Calculated properties

Q: What does DFT (r2SCAN) give for a Zn atom (bonded to 4 O; 2.36 Å from the defect) at an O vacancy holding two H (charge +2; as one H on metal and a hydroxyl; the missing O was bonded to 1 Ga and 2 Zn; nearest metals Ga at 2.1 Å, Zn at 2.2 Å, Zn at 2.5 Å, Zn at 3.3 Å and Ga at 3.9 Å) in low-density non-crystalline InGaZnO₄ (mass density 5.53 g/cm³) (remark: such values missed their lab check; a learned potential made the glass)?
A: The quadrupole coupling C_Q of ⁶⁷Zn is 10.9 MHz and the field-gradient asymmetry η is 0.45.